{"formula": "monoclinic zirconium oxide", "case": "Vac_O-Vac_O, charge +1, spin 1/2, on the O site with 4 Zr at a mean 2.21 Å and the O site with 3 Zr at a mean 2.09 Å, about C1 symmetry, nucleus: Zr with 5 O at 2.03 to 2.23 Å, 3.47 Å from the atom with the most spin", "xc": "DD-PBE0 on HSE06 geometries", "remark": "not checked against measurements", "⁹¹Zr quadrupole coupling constant CQ [MHz]": -47.4}
{"formula": "HfZrO4", "sg": "Pc", "case": "interstitial H, polar orthorhombic phase, Hf and Zr in alternate (001) planes, charge 0, spin 1/2, about C1 symmetry, nucleus: Zr with 7 O at 2.05 to 2.25 Å, 3.53 Å from the atom with the most spin", "xc": "r2SCAN on HSE06 geometries", "remark": "not checked against measurements; this charge is never the stable one", "⁹¹Zr quadrupole coupling constant CQ [MHz]": -21.5}